Calculated properties

## trigonal CdPbSe2 [P3m1]
DFT-LDA results
conduction-band effective mass: 0.32 m_e

## K3AgH4 [Imm2]
HSE results
conduction-band effective mass: 0.70 m_e

## rhombohedral Al4As4SZn [R3m]
DFT-LDA results
conduction-band effective mass: 0.16 m_e

## CoNb2O6 [P42/mnm]
r²SCAN+rVV10 results
remark: doubtful
conduction-band effective mass: 1.74 m_e

## orthorhombic O6Pb2SnTi [Pmm2]
mTASK results
conduction-band effective mass: 0.68 m_e

## trigonal Sr2CN2H2 [P-3m1]
r²SCAN results
conduction-band effective mass: 0.87 m_e

## trigonal Rb2PtF6 (rubidium hexafluoroplatinate(IV)) [P-3m1]
rev-vdW-DF2 results
remark: doubtful
conduction-band effective mass: 3.53 m_e

## triclinic AlAs2Ga3PSb [P1]
HSE results
remark: doubtful
conduction-band effective mass: 0.12 m_e